First-principles data

formula; space group; case; experiment; method; remark; result
Al₂GaN₇Sc₄; I4mm; +2.25% biaxial strain parallel to (110); -; PBE; -; volume 10.9 Å³/atom
AlBP₂; R3m; -; -; PBE; -; calculated Eg (direct) 1.430 eV
vacancy-ordered double perovskite Br₆Rb₂Se; -; -; -; PBEsol; -; bulk modulus B0 14 GPa
SSe₂Y₂; P-6m2; -; -; PET-OMat-S (machine-learned potential); -; "Voigt–Reuss–Hill shear modulus 16.19 GPa; VRH Young's modulus 44.29 GPa; single-crystal elastic constant C11 89.07 GPa; single-crystal elastic constant C12 69.44 GPa; single-crystal elastic constant C13 12.74 GPa; single-crystal elastic constant C33 136.3 GPa"
Cs2NaAuCl6; I4/mmm; -1.2% biaxial strain in the (110) plane; -; PBE; -; "total energy per atom referenced to zero strain 1.250 meV/atom; average in-plane stress (tensile positive) -0.340 GPa"
CuO; P4₂/mmc; ε_biax = +2.4% in the (001) plane, all other strains zero; -; SevenNet-l3i5 (machine-learned potential); -; "total energy per atom referenced to zero strain 10.28 meV/atom; average in-plane stress (tensile positive) 5.932 GPa"
MoSe₄W; P3m1; -; -; vdW-DF-C09; -; formation energy from the elements -0.40 eV/atom
Ga2PSb; P-4m2; +1.5% biaxial strain in the (001) plane; -; LAK; -; "total energy per atom referenced to zero strain 3.198 meV/atom; average in-plane stress (tensile positive) 1.669 GPa"
HgSSeZn; Pmm2; -; -; MACE-MPA-0 (machine-learned potential); -; bulk modulus B0 52 GPa
HfO₄Si; Fmmm; +1.2% biaxial strain parallel to (100); -; LDA; doubtful; effective mass of electrons 1.19 mₑ
CPTiW; P-6m2; -; -; PBE; -; "a 3.188 Å; length of lattice vector c 11.43 Å; calculated density 9.073 g/cc; average nearest-neighbor distance 2.251 Å; smallest first-neighbour distance of carbon 2.159 Å; longest C bond length in the first coordination shell 2.168 Å"
GaIn2Sb2As; P3m1; -; -; MACE-MPA-0 (machine-learned potential); -; "single-crystal elastic constant C44 16.70 GPa; Poisson's ratio (Voigt–Reuss–Hill average) 0.308; empirical Vickers hardness estimate 2.912 GPa; longitudinal sound speed in the polycrystalline material 3.617 km s⁻¹; transverse acoustic velocity vT in polycrystalline form 1.904 km s⁻¹; Debye temperature (elastic) 199.3 K"
Ga₃InO₆; R3; uniaxial [0001] strain of -1.2%; -; PBE; -; volume 10.7 Å³/atom
Pt₂Sn₃; P6₃/mmc; -; -; PBEsol; -; formation energy from the elements -0.54 eV/atom
HgTe₄Zn₃; Amm2; -; -; PBEsol; -; longest Hg bond length in the first coordination shell 2.776 Å
CdMn₂O₄; I4₁/a; -; -; LDA; not the ground state; calculated band gap 0.25 eV
TiWAl6; P4/mmm; -; -; PBE; -; formation energy from the elements -0.28 eV/atom
CCrHfN; P3m1; -; -; PBEsol; -; formation energy from the elements -0.54 eV/atom
As₄GaIn₃; P-43m; fixed In₃GaSb₄ cell; -; PBE; "doubtful; without LO-TO splitting"; highest optical phonon frequency at Γ 143 cm^-1
GeNiTi; Pnma; ε_biax = +2.4% in the (010) plane, all other strains zero; -; PBEsol; -; calculated band gap 0.00 eV
GePd₂Pt₂Si₃; Pm; -; -; PBEsol; -; volume 15.1 Å³/atom
t-HfO₂; -; uniaxial [100] strain of -1.6%; unstrained HfO2 (monoclinic, P21/c): highest zone-centre phonon 774 cm⁻¹ (highest Raman-active mode, Raman spectroscopy); PBEsol; without LO-TO splitting; highest optical phonon frequency at Γ 673 cm^-1
ReMoTe4; P-6m2; -; -; rev-vdW-DF2; -; formation energy from the elements -0.01 eV/atom
Si₃Sn; P-4m2; fixed GeSi₃ cell; -; GFN1-xTB (tight binding); -; "single-crystal elastic constant C11 154.5 GPa; single-crystal elastic constant C12 80.44 GPa; single-crystal elastic constant C13 99.71 GPa; single-crystal elastic constant C33 141.4 GPa; single-crystal elastic constant C44 -16.50 GPa"